{"formula": "BeZnCd2Se4", "sg": "P-42m", "xc": "DFT-PBEsol", "remark": "doubtful: the cell and its end members may not have kept one structure", "energy of mixing from BeZn3Se4 and BeCd3Se4 in the P-43m structure [meV/atom]": 10.89}